[r²SCAN] GeSi2 in P-3m1, -3% biaxial strain in the (0001) plane: a-axis lattice constant = 3.779 Å, cell parameter along the c axis = 9.648 Å, ρ = 3.585 g/cm^3, average nearest-neighbour interatomic distance = 2.336 Å, minimum first-shell distance around Ge = 2.345 Å, distance from Ge to its farthest first-shell neighbor = 2.396 Å
[r²SCAN] AuF in #141: ρ = 9.340 g/cm^3, a-axis lattice constant = 6.523 Å